DFT results

We ran PBEsol on triclinic Al4SeS5 in #1 and found that its one-third of the trace of the high-frequency dielectric tensor is 5.271 and its orientationally averaged refractive index in the long-wavelength limit is 2.296.
When Rb2Na4Ag2S3O in Pm is calculated with r2SCAN, the one-third of the trace of the high-frequency dielectric tensor is 3.451 and the orientationally averaged refractive index in the long-wavelength limit is 1.858.
When zinc blende beryllia is calculated with PBEsol, the one-third of the trace of the high-frequency dielectric tensor is 3.134, the orientationally averaged refractive index in the long-wavelength limit is 1.770 and the extraordinary minus ordinary refractive index is 0.000. Measurements on BeO (P63mc) find an electronic permittivity of 2.9 (from n squared). Measurements on BeO (bromellite (wurtzite type), P63mc) find a refractive index of 1.719 (at 589 nm). Measurements on BeO (bromellite, P63mc) find a size of the birefringence of 0.015 (at 589 nm).
We ran LDA on hexagonal BaBr2 in P-62m and found that its one-third of the trace of the high-frequency dielectric tensor is 3.800, its orientationally averaged refractive index in the long-wavelength limit is 1.949 and its extraordinary minus ordinary refractive index is -0.027. Experiment gives BaBr2 (orthorhombic, Pnma) a refractive index of 1.75 (at 589 nm).
When monoclinic CsTlSe in #12 is calculated with r2SCAN+D4, the one-third of the trace of the high-frequency dielectric tensor is 5.000 and the orientationally averaged refractive index in the long-wavelength limit is 2.236.
When orthorhombic Rb2NaAgTiSe4 in #21 is calculated with PBEsol, the one-third of the trace of the high-frequency dielectric tensor is 4.711 and the orientationally averaged refractive index in the long-wavelength limit is 2.171.
When monoclinic LaTe2 (lanthanum ditelluride) in #12 (-0.75% uniaxial strain along [100]) is calculated with r2SCAN (remark: doubtful), the one-third of the trace of the high-frequency dielectric tensor is 11.19 and the orientationally averaged refractive index in the long-wavelength limit is 3.345.
We ran r2SCAN+D3(BJ) on trigonal MgZn5O6 in #156 and found that its one-third of the trace of the high-frequency dielectric tensor is 4.003 and its orientationally averaged refractive index in the long-wavelength limit is 2.001.
When monoclinic Ag2SnPbBr6 in #8 is calculated with PBEsol, the one-third of the trace of the high-frequency dielectric tensor is 4.746 and the orientationally averaged refractive index in the long-wavelength limit is 2.179.
When tetragonal BaAg2Cl8 in #97 is calculated with PBEsol (remark: doubtful), the one-third of the trace of the high-frequency dielectric tensor is 5.003 and the orientationally averaged refractive index in the long-wavelength limit is 2.237.
We ran PBEsol on tetragonal LuScV2O8 in #82 and found that its one-third of the trace of the high-frequency dielectric tensor is 5.750, its orientationally averaged refractive index in the long-wavelength limit is 2.398 and its extraordinary minus ordinary refractive index is -0.149.
We ran PBEsol on RbKNaAs in F-43m (remark: doubtful) and found that its one-third of the trace of the high-frequency dielectric tensor is 8.230 and its orientationally averaged refractive index in the long-wavelength limit is 2.869.